{"compound": "trigonal HfSiC2", "space_group": "P3m1", "method": "PBEsol", "hole conductivity effective mass (directional harmonic mean) [m_0]": 0.744}
{"compound": "rhombohedral BiGaO3", "space_group": "R3c", "method": "PBEsol", "hole conductivity effective mass (directional harmonic mean) [m_0]": 1.504}
{"compound": "tetragonal Ba3ZrSn2O9", "space_group": "P4/mmm", "method": "PBEsol", "hole conductivity effective mass (directional harmonic mean) [m_0]": 1.520}
{"compound": "monoclinic GeSi5N8", "space_group": "Pm", "method": "PBE", "hole conductivity effective mass (directional harmonic mean) [m_0]": 1.105}
{"compound": "tetragonal NaBiZr2O6", "space_group": "P4mm", "method": "mBJ", "remark": "doubtful", "hole conductivity effective mass (directional harmonic mean) [m_0]": 2.198}
{"compound": "monoclinic ZrTiO4", "space_group": "P21/m", "system": "3 GPa", "method": "PBEsol", "remark": "doubtful: the cell's symmetry or starting geometry may have kept it from a lower structure", "hole conductivity effective mass (directional harmonic mean) [m_0]": 2.548}
{"compound": "cubic perovskite CaHfO3", "system": "1.5 GPa", "method": "r²SCAN", "remark": "doubtful", "hole conductivity effective mass (directional harmonic mean) [m_0]": 1.254}
{"compound": "MgCdZnTe3", "space_group": "P3m1", "method": "PBEsol", "hole conductivity effective mass (directional harmonic mean) [m_0]": 0.220, "Voigt–Reuss–Hill shear modulus [GPa]": 15.07, "Hill Young's modulus EH [GPa]": 40.32, "stiffness matrix element C11 [GPa]": 64.29, "stiffness matrix element C12 [GPa]": 29.93}